Computed values

TASK run on copper magnesium indium sulfide (Cu2MgIn2S5) in No. 20 finished: theoretical energy difference ΔE_g between the smallest direct and fundamental band gaps in TASK = 0.00 eV
r2SCAN meta-GGA run on lanthanum gallium telluride (LaGaTe2) in No. 11 finished: G-modulus = 31 GPa, E-modulus = 76 GPa